Simulation summary

ZnIn2Te2Se2 (P1, no. 1) by GW (G₀W₀@r²SCAN) -> computed smallest direct band-gap energy E_g,dir 1.88 eV, quasiparticle weight at the valence band maximum 0.77, quasiparticle renormalization factor Z at the CBM 0.79, computed electronic band gap E_g with SOC included 1.75 eV, computed SOC-corrected minimum direct gap 1.75 eV
Tm2CBrCl (P3m1) by HSE06 (remark: 4f levels left out) -> computed smallest direct band-gap energy E_g,dir 1.74 eV